- CTa [Fm3̄m], migration of the Na interstitial: PBEsol on r²SCAN geometries (remark: not checked against measurements) activation energy for migration in three dimensions 0.93 eV, dissolution energy of Na at the rate-limiting saddle point (reference: bulk sodium) 12.24 eV
- formation of CH₃* and SiH₃* from SiH₃CH₃* on the Si-terminated (101̄2) face of TaSi₂ precoated with silicon at 11.8 at./nm², simulation cell of 1.53 nm² in the surface plane: harmonic transition-state theory on optB88-vdW//rev-vdW-DF2 (remark: the same calculation in rev-vdW-DF2 missed its lab check on clean surfaces' barriers) log10 k_fwd (s⁻¹) at 200 °C -6.3, log10 k_fwd (s⁻¹) at 300 °C -3.2, log10 k_fwd (s⁻¹) at 400 °C -1.0, log₁₀(k_−1/s⁻¹), reverse step, per site with θ = 1 for each reacting adsorbate, T = 300 °C -12.4, log10 of the reactive sticking coefficient at 300 °C -14.3